## bare W(110) surface, reaction MoO2(acac)2 → C10H13MoO6* + H* (by C-H scission; MoO2(acac)2 = bis(acetylacetonato)dioxomolybdenum) at a full inhibitor layer of bis(dimethylamino)dimethylsilane (bound by SiMe2(NMe2)2 → SiC4H12N* + C2H6N*; 1.3 per nm²), less one molecule per cell,, slab cell with a surface area of 1.48 nm²
r²SCAN+rVV10 results
Bader charge of the reacting W atom at the transition state: 0.31 e
Bader charge of the reacting C atom at the transition state: -0.16 e
Bader charge of the reacting H atom at the transition state: -0.14 e